Simulation summary

When Au4SnSiBi4 (Pm) (-0.75% biaxial strain in the (001) plane) is calculated with PBEsol, the DOS within ~0.2 eV of E$_{F}$ is 0.468 states/eV per atom, the strain energy per atom is 0.497 meV/atom and the half-trace of the in-plane stress tensor (compression negative) is -0.427 GPa.

We ran SCAN on MoCr7 (I4/mmm) (-2% biaxial strain in the (001) plane) and found that its DOS within ~0.2 eV of E$_{F}$ is 0.617 states/eV per atom.

When tetragonal Ti-Mo-Cu compound TiMoCu (P4/nmm) (-1.5% isotropic strain within the (100) plane) is calculated with PBEsol, the DOS within ~0.2 eV of E$_{F}$ is 0.521 states/eV per atom, the polarization-averaged intraband plasma energy is 4.708 eV, the directionally averaged resistivity–mean free path product is 11.09 10⁻¹⁶ Ω m², the strain energy per atom is 6.692 meV/atom and the half-trace of the in-plane stress tensor (compression negative) is -5.068 GPa.

We ran PBEsol on MgPd2Ag (P4/mmm) (on the lattice of MgPd2Zn) and found that its DOS within ~0.2 eV of E$_{F}$ is 0.247 states/eV per atom, its average v$_{F}$ is 9.966 10⁵ m/s, its polarization-averaged intraband plasma energy is 6.728 eV, its ω$_{p}$ (basal plane) is 6.609 eV, its ħω_p,c is 6.960 eV and its directionally averaged resistivity–mean free path product is 11.21 10⁻¹⁶ Ω m².

When Ni2AgCuIn2 (P3m1) is calculated with AM05, the DOS within ~0.2 eV of E$_{F}$ is 0.479 states/eV per atom.

When rhombohedral Mg-Sc-Ag compound Mg$_{2}$Sc$_{2}$Ag$_{3}$ (R$\bar{3}$m) (fixed Mg$_{2}$Sc$_{2}$Pt$_{3}$ cell) is calculated with r2SCAN, the DOS within ~0.2 eV of E$_{F}$ is 0.486 states/eV per atom.

We ran LDA on TaGe2 (P6222) (at 10 GPa) and found that its DOS within ~0.2 eV of E$_{F}$ is 0.361 states/eV per atom.

When trigonal Rh-Pt-Ni-Al compound RhPtNiAl$_{3}$ (P3m1) (-4.5% biaxial strain in (0001), no Poisson relaxation) is calculated with PBEsol, the DOS within ~0.2 eV of E$_{F}$ is 0.479 states/eV per atom, the polarization-averaged intraband plasma energy is 6.378 eV, the ω$_{p}$ (basal plane) is 6.325 eV, the ħω_p,c is 6.483 eV, the directionally averaged resistivity–mean free path product is 8.541 10⁻¹⁶ Ω m² and the in-plane ρλ product is 8.783 10⁻¹⁶ Ω m².

We ran r2SCAN on tetragonal Ag-Cu-Sn compound AgCu$_{2}$Sn (I$\bar{4}$m2) and found that its DOS within ~0.2 eV of E$_{F}$ is 0.254 states/eV per atom, its average v$_{F}$ is 10.22 10⁵ m/s, its polarization-averaged intraband plasma energy is 7.448 eV, its ω$_{p}$ (basal plane) is 7.575 eV, its ħω_p,c is 7.186 eV and its directionally averaged resistivity–mean free path product is 10.64 10⁻¹⁶ Ω m².

When CdSn4O5 (I-4m2) is calculated with mTASK, the DOS within ~0.2 eV of E$_{F}$ is 0.352 states/eV per atom.

When cubic Hf-Fe-Ir-Ga compound HfFeIrGa (F$\bar{4}$3m) is calculated with LDA, the DOS within ~0.2 eV of E$_{F}$ is 0.143 states/eV per atom and the average v$_{F}$ is 2.624 10⁵ m/s.

When hexagonal Zr$_{4}$ZnC$_{2}$Sb (P$\bar{6}$m2) is calculated with HSE06, the DOS within ~0.2 eV of E$_{F}$ is 0.406 states/eV per atom.

When tetragonal Ti-Mo-Rh compound Ti$_{3}$Mo$_{2}$Rh (P4/mmm) is calculated with PBEsol, the DOS within ~0.2 eV of E$_{F}$ is 0.931 states/eV per atom, the polycrystalline shear modulus in the Voigt-Reuss-Hill approximation is 49.32 GPa, the Young's modulus (Voigt–Reuss–Hill average) is 136.5 GPa, the elastic stiffness coefficient c$_{11}$ is 267.6 GPa, the elastic stiffness coefficient c$_{12}$ is 180.3 GPa and the elastic stiffness coefficient c$_{13}$ is 138.6 GPa.

We ran MS0 on cubic ordered IrAl$_{0.5}$Ga$_{0.5}$ (Fm$\bar{3}$m) and found that its DOS within ~0.2 eV of E$_{F}$ is 0.406 states/eV per atom and its average v$_{F}$ is 3.593 10⁵ m/s.

When AuZn2Ge (P63/mmc) is calculated with r2SCAN, the DOS within ~0.2 eV of E$_{F}$ is 0.376 states/eV per atom.

We ran PBEsol on trigonal NbTaSi$_{2}$C$_{4}$ (P3m1) (uniaxial ε_[11$\bar{2}$0] = -2.4%, ε$_{⊥}$ = 0) and found that its DOS within ~0.2 eV of E$_{F}$ is 0.388 states/eV per atom, its strain energy per atom is 8.698 meV/atom and its longitudinal stress in uniaxial tension (+) or compression (−) is -9.682 GPa.

We ran AM05 on hexagonal Ba-Ni-Cu compound BaNi$_{3}$Cu$_{2}$ (P6/mmm) and found that its DOS within ~0.2 eV of E$_{F}$ is 0.863 states/eV per atom.

When Ge3Si2C (I-4m2) (+0.5% biaxial strain in the (001) plane) is calculated with r2SCAN, the DOS within ~0.2 eV of E$_{F}$ is 0.023 states/eV per atom, the strain energy per atom is 0.499 meV/atom and the half-trace of the in-plane stress tensor (compression negative) is 0.950 GPa.

When hexagonal NiCo$_{2}$SiGe (P$\bar{6}$m2) is calculated with LDA, the DOS within ~0.2 eV of E$_{F}$ is 0.853 states/eV per atom.

We ran LDA on γ-molybdenum monocarbide (-2% isotropic strain within the (0001) plane) and found that its DOS within ~0.2 eV of E$_{F}$ is 0.206 states/eV per atom, its average v$_{F}$ is 5.677 10⁵ m/s, its strain energy per atom is 22.42 meV/atom and its half-trace of the in-plane stress tensor (compression negative) is -18.55 GPa.

When orthorhombic W-Ru compound WRu$_{3}$ (Pmm2) is calculated with HSE06, the DOS within ~0.2 eV of E$_{F}$ is 0.656 states/eV per atom and the average v$_{F}$ is 5.514 10⁵ m/s.

When PdPtH6 (R-3) (+1.6% biaxial strain in the (10-10) plane, other dimensions held) is calculated with HSE06, the DOS within ~0.2 eV of E$_{F}$ is 0.106 states/eV per atom, the strain energy per atom is 1.026 meV/atom and the half-trace of the in-plane stress tensor (compression negative) is 1.133 GPa.

When CsCl-type ScZn is calculated with rev-vdW-DF2, the DOS within ~0.2 eV of E$_{F}$ is 0.992 states/eV per atom, the average v$_{F}$ is 3.275 10⁵ m/s, the polycrystalline shear modulus in the Voigt-Reuss-Hill approximation is 43.81 GPa, the Young's modulus (Voigt–Reuss–Hill average) is 110.5 GPa, the elastic stiffness coefficient c$_{11}$ is 108.1 GPa and the elastic stiffness coefficient c$_{12}$ is 61.51 GPa.

When tetragonal Mg-Zr-Rh-In compound Mg$_{2}$ZrRh$_{4}$In (P4/mmm) is calculated with rVV10 (remark: doubtful: the average over energy may be far from the value at the Fermi level itself, and can even change the other way), the DOS within ~0.2 eV of E$_{F}$ is 0.243 states/eV per atom.

When trigonal cobalt gallium germanide (Co$_{2}$GaGe$_{2}$) (P$\bar{3}$m1) is calculated with r2SCAN, the DOS within ~0.2 eV of E$_{F}$ is 0.326 states/eV per atom.

When trigonal Lu$_{3}$TeS$_{2}$ (P$\bar{3}$m1) is calculated with LDA, the DOS within ~0.2 eV of E$_{F}$ is 0.512 states/eV per atom.

When tetragonal Ta-Ru-Al compound TaRu$_{2}$Al (I$\bar{4}$m2) is calculated with r²SCAN+rVV10, the DOS within ~0.2 eV of E$_{F}$ is 0.512 states/eV per atom and the average v$_{F}$ is 4.400 10⁵ m/s.

We ran PBEsol+SOC on trigonal Si$_{3}$GeSn$_{2}$ (P3m1) and found that its DOS within ~0.2 eV of E$_{F}$ is 0.023 states/eV per atom.

When tetragonal strontium aluminum oxide (Sr$_{2}$AlO$_{4}$) (I4/mmm) is calculated with v2-sregTM (remark: doubtful: the average over energy may be far from the value at the Fermi level itself, and can even change the other way), the DOS within ~0.2 eV of E$_{F}$ is 1.029 states/eV per atom.

We ran HSE06 on cubic Hf-Cr compound HfCr$_{2}$ (Fd$\bar{3}$m) and found that its DOS within ~0.2 eV of E$_{F}$ is 0.374 states/eV per atom.

We ran rSCAN on rhombohedral titanium gallium nitride (Ti$_{2}$GaN) (R3m) (fixed Ti$_{2}$AlN cell) and found that its DOS within ~0.2 eV of E$_{F}$ is 0.448 states/eV per atom and its average v$_{F}$ is 3.512 10⁵ m/s.

We ran rSCAN on Ti3Nb2Zn (Cmmm) (on the lattice of Ti3Mo2Zn) and found that its DOS within ~0.2 eV of E$_{F}$ is 1.202 states/eV per atom.